Task: estimate the r2SCAN+rVV10 shifted to the HSE06 gap result for C5H5CoN2S2 (P21/c).
Answer: threshold energy for direct absorption of 1 per micrometer 2.97 eV, computed energy difference ΔE (absorption onset minus band gap) 0.12 eV, threshold energy for direct absorption of 10 per micrometer 3.08 eV, direct optical absorption coefficient α at λ = 589 nm 0.00 per μm and theoretical maximum power conversion efficiency of a 0.5 μm thick solar cell from direct absorption 4.6 %

Task: estimate the r2SCAN+rVV10 shifted to the HSE06 gap result for TlICl2 (P63/mmc).
Answer: threshold energy for direct absorption of 1 per micrometer 3.37 eV, computed energy difference ΔE (absorption onset minus band gap) 0.38 eV, threshold energy for direct absorption of 10 per micrometer 3.62 eV, direct optical absorption coefficient α at λ = 589 nm 0.00 per μm and theoretical maximum power conversion efficiency of a 0.5 μm thick solar cell from direct absorption 1.8 %

Task: estimate the r2SCAN shifted to the HSE06 gap result for ZnSnP4O12 (C2/c).
Answer: threshold energy for direct absorption of 1 per micrometer 5.22 eV, computed energy difference ΔE (absorption onset minus band gap) 0.30 eV, threshold energy for direct absorption of 10 per micrometer 5.63 eV, direct optical absorption coefficient α at λ = 589 nm 0.00 per μm and theoretical maximum power conversion efficiency of a 0.5 μm thick solar cell from direct absorption 0.0 %

Q: What does r2SCAN shifted to the HSE06 gap give for Ba5Re3O15F (P63cm)?
A: The threshold energy for direct absorption of 1 per micrometer is 4.15 eV, the computed energy difference ΔE (absorption onset minus band gap) is 0.09 eV, the threshold energy for direct absorption of 10 per micrometer is 4.79 eV, the direct optical absorption coefficient α at λ = 589 nm is 0.00 per μm and the theoretical maximum power conversion efficiency of a 0.5 μm thick solar cell from direct absorption is 0.0 %.

Q: What does r2SCAN shifted to the HSE06 gap give for HfTi2O6 (C2/m)?
A: The threshold energy for direct absorption of 1 per micrometer is 4.89 eV, the computed energy difference ΔE (absorption onset minus band gap) is 0.20 eV, the threshold energy for direct absorption of 10 per micrometer is 5.12 eV, the direct optical absorption coefficient α at λ = 589 nm is 0.00 per μm and the theoretical maximum power conversion efficiency of a 0.5 μm thick solar cell from direct absorption is 0.0 %.

Task: estimate the r2SCAN+rVV10 shifted to the HSE06 gap result for K6AuBr5 (C2/m).
Answer: threshold energy for direct absorption of 1 per micrometer 4.65 eV, computed energy difference ΔE (absorption onset minus band gap) 0.03 eV, threshold energy for direct absorption of 10 per micrometer 4.69 eV, direct optical absorption coefficient α at λ = 589 nm 0.00 per μm and theoretical maximum power conversion efficiency of a 0.5 μm thick solar cell from direct absorption 0.0 %

Q: What does r2SCAN shifted to the HSE06 gap give for NaVWO6 (Cm)?
A: The threshold energy for direct absorption of 1 per micrometer is 4.50 eV, the computed energy difference ΔE (absorption onset minus band gap) is 0.01 eV, the threshold energy for direct absorption of 10 per micrometer is 5.07 eV, the direct optical absorption coefficient α at λ = 589 nm is 0.00 per μm and the theoretical maximum power conversion efficiency of a 0.5 μm thick solar cell from direct absorption is 0.0 %.

Q: What does r2SCAN+U shifted to the HSE06 gap give for CoTa3(PO4)6 (P1)?
A: The threshold energy for direct absorption of 1 per micrometer is 3.36 eV, the computed energy difference ΔE (absorption onset minus band gap) is 0.02 eV, the threshold energy for direct absorption of 10 per micrometer is 3.93 eV, the direct optical absorption coefficient α at λ = 589 nm is 0.00 per μm and the theoretical maximum power conversion efficiency of a 0.5 μm thick solar cell from direct absorption is 1.8 %.

Task: estimate the r2SCAN shifted to the HSE06 gap result for Pr2(CN2)3 (C2/m) (remark: 4f levels left out).
Answer: threshold energy for direct absorption of 1 per micrometer 3.67 eV, computed energy difference ΔE (absorption onset minus band gap) 0.11 eV, threshold energy for direct absorption of 10 per micrometer 4.54 eV, direct optical absorption coefficient α at λ = 589 nm 0.00 per μm and theoretical maximum power conversion efficiency of a 0.5 μm thick solar cell from direct absorption 0.6 %

Q: What does r2SCAN shifted to the HSE06 gap give for RbKCaH4 (I4mm)?
A: The threshold energy for direct absorption of 1 per micrometer is 4.52 eV, the computed energy difference ΔE (absorption onset minus band gap) is 0.03 eV, the threshold energy for direct absorption of 10 per micrometer is 4.54 eV, the direct optical absorption coefficient α at λ = 589 nm is 0.00 per μm and the theoretical maximum power conversion efficiency of a 0.5 μm thick solar cell from direct absorption is 0.0 %.

Q: What does r2SCAN shifted to the HSE06 gap give for RbSbO(OH)4 (P-1)?
A: The threshold energy for direct absorption of 1 per micrometer is 5.78 eV, the computed energy difference ΔE (absorption onset minus band gap) is 0.37 eV, the threshold energy for direct absorption of 10 per micrometer is 6.47 eV, the direct optical absorption coefficient α at λ = 589 nm is 0.00 per μm and the theoretical maximum power conversion efficiency of a 0.5 μm thick solar cell from direct absorption is 0.0 %.

Task: estimate the r2SCAN shifted to the HSE06 gap result for SrPbGa4O8 (Imm2).
Answer: threshold energy for direct absorption of 1 per micrometer 4.78 eV, computed energy difference ΔE (absorption onset minus band gap) 0.00 eV, threshold energy for direct absorption of 10 per micrometer 4.94 eV, direct optical absorption coefficient α at λ = 589 nm 0.00 per μm and theoretical maximum power conversion efficiency of a 0.5 μm thick solar cell from direct absorption 0.0 %

Q: What does r2SCAN shifted to the HSE06 gap give for Rb3LiZn2F8 (P-3m1)?
A: The threshold energy for direct absorption of 1 per micrometer is 7.27 eV, the computed energy difference ΔE (absorption onset minus band gap) is 0.03 eV, the threshold energy for direct absorption of 10 per micrometer is 8.47 eV, the direct optical absorption coefficient α at λ = 589 nm is 0.00 per μm and the theoretical maximum power conversion efficiency of a 0.5 μm thick solar cell from direct absorption is 0.0 %.

Q: What does r2SCAN+U+rVV10 shifted to the HSE06 gap give for CdI2-type VCl2?
A: The threshold energy for direct absorption of 1 per micrometer is 4.39 eV, the computed energy difference ΔE (absorption onset minus band gap) is 0.06 eV, the threshold energy for direct absorption of 10 per micrometer is 5.45 eV, the direct optical absorption coefficient α at λ = 589 nm is 0.00 per μm and the theoretical maximum power conversion efficiency of a 0.5 μm thick solar cell from direct absorption is 0.0 %.

Q: What does r2SCAN+rVV10 shifted to the HSE06 gap give for C9H7BrCl3N3 (P21)?
A: The threshold energy for direct absorption of 1 per micrometer is 3.36 eV, the computed energy difference ΔE (absorption onset minus band gap) is 0.27 eV, the threshold energy for direct absorption of 10 per micrometer is 3.51 eV, the direct optical absorption coefficient α at λ = 589 nm is 0.00 per μm and the theoretical maximum power conversion efficiency of a 0.5 μm thick solar cell from direct absorption is 1.9 %.

Task: estimate the r2SCAN+rVV10 shifted to the HSE06 gap result for C26H46Si2 (P-1).
Answer: threshold energy for direct absorption of 1 per micrometer 6.27 eV, computed energy difference ΔE (absorption onset minus band gap) 0.02 eV, threshold energy for direct absorption of 10 per micrometer 6.27 eV, direct optical absorption coefficient α at λ = 589 nm 0.00 per μm and theoretical maximum power conversion efficiency of a 0.5 μm thick solar cell from direct absorption 0.0 %

Task: estimate the r2SCAN+rVV10 shifted to the HSE06 gap result for RbPbInCl6 (P-31c).
Answer: threshold energy for direct absorption of 1 per micrometer 4.86 eV, computed energy difference ΔE (absorption onset minus band gap) 0.16 eV, threshold energy for direct absorption of 10 per micrometer 4.91 eV, direct optical absorption coefficient α at λ = 589 nm 0.00 per μm and theoretical maximum power conversion efficiency of a 0.5 μm thick solar cell from direct absorption 0.0 %

Task: estimate the r2SCAN shifted to the HSE06 gap+SOC result for Cs2Li2PbBr6 (C2/m).
Answer: threshold energy for direct absorption of 1 per micrometer 4.08 eV, computed energy difference ΔE (absorption onset minus band gap) 0.27 eV, threshold energy for direct absorption of 10 per micrometer 4.08 eV, direct optical absorption coefficient α at λ = 589 nm 0.00 per μm and theoretical maximum power conversion efficiency of a 0.5 μm thick solar cell from direct absorption 0.0 %

Q: What does r2SCAN shifted to the HSE06 gap give for CaPbZn2F8 (I-4)?
A: The threshold energy for direct absorption of 1 per micrometer is 6.56 eV, the computed energy difference ΔE (absorption onset minus band gap) is 0.01 eV, the threshold energy for direct absorption of 10 per micrometer is 6.60 eV, the direct optical absorption coefficient α at λ = 589 nm is 0.00 per μm and the theoretical maximum power conversion efficiency of a 0.5 μm thick solar cell from direct absorption is 0.0 %.

Q: What does r2SCAN shifted to the HSE06 gap give for RbInF4·2H2O (C2/c)?
A: The threshold energy for direct absorption of 1 per micrometer is 7.74 eV, the computed energy difference ΔE (absorption onset minus band gap) is 0.59 eV, the threshold energy for direct absorption of 10 per micrometer is 8.16 eV, the direct optical absorption coefficient α at λ = 589 nm is 0.00 per μm and the theoretical maximum power conversion efficiency of a 0.5 μm thick solar cell from direct absorption is 0.0 %.

Q: What does r2SCAN shifted to the HSE06 gap give for KBa3TaO6 (R-3c)?
A: The threshold energy for direct absorption of 1 per micrometer is 5.15 eV, the computed energy difference ΔE (absorption onset minus band gap) is 0.12 eV, the threshold energy for direct absorption of 10 per micrometer is 5.42 eV, the direct optical absorption coefficient α at λ = 589 nm is 0.00 per μm and the theoretical maximum power conversion efficiency of a 0.5 μm thick solar cell from direct absorption is 0.0 %.

Q: What does r2SCAN+rVV10 shifted to the HSE06 gap give for CsK2TlI4 (P2/m)?
A: The threshold energy for direct absorption of 1 per micrometer is 4.34 eV, the computed energy difference ΔE (absorption onset minus band gap) is 0.12 eV, the threshold energy for direct absorption of 10 per micrometer is 4.71 eV, the direct optical absorption coefficient α at λ = 589 nm is 0.00 per μm and the theoretical maximum power conversion efficiency of a 0.5 μm thick solar cell from direct absorption is 0.0 %.

Q: What does r2SCAN+rVV10 shifted to the HSE06 gap give for CsInCl4 (I41/a)?
A: The threshold energy for direct absorption of 1 per micrometer is 5.31 eV, the computed energy difference ΔE (absorption onset minus band gap) is 0.03 eV, the threshold energy for direct absorption of 10 per micrometer is 5.73 eV, the direct optical absorption coefficient α at λ = 589 nm is 0.00 per μm and the theoretical maximum power conversion efficiency of a 0.5 μm thick solar cell from direct absorption is 0.0 %.

Task: estimate the r2SCAN+U shifted to the HSE06 gap result for Sr2Fe2O5 (Pbcm).
Answer: threshold energy for direct absorption of 1 per micrometer 3.59 eV, computed energy difference ΔE (absorption onset minus band gap) 0.33 eV, threshold energy for direct absorption of 10 per micrometer 4.10 eV, direct optical absorption coefficient α at λ = 589 nm 0.00 per μm and theoretical maximum power conversion efficiency of a 0.5 μm thick solar cell from direct absorption 1.1 %